DFT results

intergranular diffusion of Sb along the Σ5 (310)[001] symmetrical tilt boundary in fcc Rh was studied in DFT-PBEsol (remark: the same calculation in r2SCAN missed its lab check; may depend on the cell's width), where its diffusion barrier of the Sb interstitial or interstitialcy along [001] equals 0.55 eV.